Crystal & Case & Functional & Remark & Isotropic ¹¹⁵In hyperfine coupling [MHz] & Principal ¹¹⁵In hyperfine value (smallest in size) [MHz] & Principal ¹¹⁵In hyperfine value (middle in size) [MHz] & Principal ¹¹⁵In hyperfine value (largest in size) [MHz] \\
\hline
non-crystalline InGaZnO$_4$ & In atom (neighbours O at 2.12, 2.13, 2.15, 2.19, 2.29 and 2.37 Å; nearest metal Ga at 3.08 Å; 3.29 Å from the defect) at interstitial H (charge 0; as H on metal; nearest metals Zn at 1.7 Å, Zn at 2.0 Å, Ga at 2.7 Å, Zn at 2.9 Å and In at 3.2 Å) & LAK on r2SCAN geometries & a learned potential made the glass; the isotropic part lacks core polarization; this form is never the stable one in HSE06 & -31.2 & -29.8 & -31.2 & -32.6 \\